| Compound | Space group | Theory | Result |
|---|---|---|---|
| C$_{10}$H$_{22}$N$_{2}$O | C2/c, no. 15 | r²SCAN+rVV10 | N 2p orbital occupancy per atom 3.9; mean energy of the filled nitrogen 2p states measured from the valence band edge -4.02 eV |
| CuPtRhS4 | Imma | r2SCAN | shear modulus μ 51.7 GPa; modulus of elasticity 135 GPa; Poisson's ratio ν 0.31; mass density 6.73 g/cm3; bulk modulus −V(∂P/∂V) 116 GPa; A^U 0.02 |